formula & space group & case & theory & remark & result \\
\hline
Al$_{7}$ScN$_{8}$ & Cm & tungsten on the aluminum site (W$_{Al}$), chemically ordered alloy, 2a site, 4 N neighbors, mean bond length 1.91 Å & DD-RSH-CAM & - & zero phonon line (electron capture at charge +2) 3.14 eV; relaxation energy (electron capture at charge +2) 0.79 eV; mean phonon energy (electron capture at charge +2) 91 meV; lower bound on the Huang Rhys factor (electron capture at charge +2) 8.6; classical barrier to nonradiative capture (electron capture at charge +2) 1.76 eV; emission peak if radiative (electron capture at charge +2) 2.36 eV \\
germanium & - & selenium substitutional (Se$_{Ge}$) & HSE06 hybrid DFT & an unsure finite-size correction; a charge may not be stable; this method missed its lab check on levels & zero phonon line (electron capture at charge +2) 0.48 eV \\
Al$_{7}$InN$_{8}$ & Cm & bismuth on the indium site (Bi$_{In}$), ordered phase of the alloy & r2SCAN with HSE06 band edges & - & zero phonon line (electron capture at charge +2) 2.64 eV; relaxation energy (electron capture at charge +2) 0.63 eV; mean phonon energy (electron capture at charge +2) 85 meV; lower bound on the Huang Rhys factor (electron capture at charge +2) 7.4; classical barrier to nonradiative capture (electron capture at charge +2) 1.61 eV; emission width at 300 K (electron capture at charge +2) 0.57 eV \\
2H-molybdenum(IV) selenide & - & lanthanum on the molybdenum site (La$_{Mo}$) & HSE06 hybrid DFT & the carriers may be the host's own; not converged with the cell's size; not checked against measurements & zero phonon line (electron capture at charge 0) 1.01 eV; relaxation energy (electron capture at charge 0) 0.02 eV; emission peak if radiative (electron capture at charge 0) 0.99 eV; emission width at 300 K (electron capture at charge 0) 0.08 eV \\